First-principles data

According to r²SCAN with HSE06 band edges, Si_{B} in SrMgB₂O₅ in P2₁/c, no. 14 (site 4e at 0.36 0.63 0.12) has an ε(+/-) − Ev of 4.52 eV and an Ec − ε(+/-) of 2.10 eV. At the DFT-r2SCAN level, a (103) slab of Sm₂BiO₂ in I4/mmm, no. 139 (top layer O, then Sm₂Bi) shows an E_vac − EF of 3.53 eV. According to DFT-r2SCAN, a neutral Ga vacancy in Heusler Ru2MnGa in Fm-3m (Ga-rich) (remark: ends as Ru on Ga's site beside a vacancy of Ru) has an unrelaxed E_form of 4.39 eV and a net moment change of 1.7 Bohr magnetons. According to DFT-r2SCAN, a (310) slab of Nb₂₁S₈ in I4/m, no. 87 (top layer Nb, then Nb and Nb) has an E_vac − EF of 3.54 eV. At the DFT-r2SCAN level, a (100) slab of MnFeB₂ in Amm2, no. 38 (top layer MnB, then FeB and, on the other side, top layer FeB, then MnB) shows a mean surface excess energy per unit area of 3.04 J/m^2 and a mean surface stress (fxx + fyy)/2 (tension positive) of 3.6 N/m. At the DFT-HSE06 level, B_{Si} in SiO₂ in C222₁, no. 20 (remark: further charges may be stable) shows an ε(+/0) − Ev of 0.00 eV, an Ec − ε(+/0) of 7.49 eV, an ε(0/-) − Ev of 1.88 eV and an Ec − ε(0/-) of 5.61 eV. According to DFT-HSE06, a (100) slab of CsSbSe₂ in P2₁/c, no. 14 (top layer Sb, then Se, from the bulk band edges) has an electron affinity χ of 2.98 eV. At the CCSD(T) embedded in RPA+ level, Ar migration by the interstitial mechanism in BAs (zinc-blende, charge 0) (remark: The region's orbitals weren't clearly set apart from the rest in both structures, so the two regions may not be alike; this method missed its lab check) shows a barrier to long-range migration in 3D of 1.72 eV. At the r²SCAN with HSE06 band edges level, Al on Pb's site in alpha-PbO2 in Pbcn (in equilibrium with the phases into which the crystal would decompose) shows a charge-state +3 formation energy (EF at the VB maximum) of -1.50 eV. At the DFT-r2SCAN level, a (010) slab of GaAlS₃ in Cc, no. 9 (top layer GaAlS₃, then GaAlS₃, from the bulk band edges) shows an electron affinity χ of 3.66 eV. At the r²SCAN with HSE06 band edges level, interstitial Cu in alpha-Al2O3 in R-3c shows a zero-phonon energy for electron capture at a centre of charge +2 of 5.20 eV, a relaxation energy E_rel (electron capture, initial charge +2) of 1.41 eV, a ⟨ħω⟩ (e⁻ capture, initial q = +2) of 88 meV, a lower bound on the Huang–Rhys factor S for electron capture in charge state +2 of 16.0, a classical electron capture barrier for charge state +2 of 2.57 eV and a photoluminescence peak energy for radiative recombination of a conduction-band electron with the defect in charge state +2 of 3.80 eV. At the r²SCAN with HSE06 band edges level, Ni_{Al} in Ca₃Al₂P₄ in C2/c, no. 15 shows a zero-phonon transition energy for hole capture by the q = -2 defect of 1.22 eV, a structural relaxation energy after a defect of charge -2 captures a hole of 0.26 eV, a ⟨ħω⟩ (h⁺ capture, initial q = -2) of 28 meV, a Huang–Rhys factor (lower bound) for hole capture in the -2 charge state of 9.3, a classical activation energy for non-radiative capture of a hole by the defect with charge -2 of 0.89 eV and a peak emission energy Eem for hole capture at charge -2 (if radiative) of 0.96 eV. At the DFT-r2SCAN level, a (111) slab of Ni₂ZnGe in Fm3̄m, no. 225 (top layer a half-occupied layer of Zn, then Ni) shows an E_vac − EF of 4.36 eV. According to DFT-r2SCAN, a (001) slab of simmonsite Na₂LiAlF₆ (top layer a half-occupied layer of Na, then F) has a surface relaxation Δz of the outer Na atoms (relative to the slab center, outward positive) of -0.28 Å. At the DFT-r2SCAN level, dilute O_{N} in Zr₃Zn₃N in Fd3̄m, no. 227 (remark: with a chemical potential of -3.9 eV for the replaced atom) shows an E_sol relative to the pure solute element of -5.55 eV. At the DFT-r2SCAN level, a (101) slab of MgGeP₂ in I4̄2d, no. 122 (top layer a half-occupied layer of P, then Mg, from the bulk band edges) shows an IP of 4.91 eV.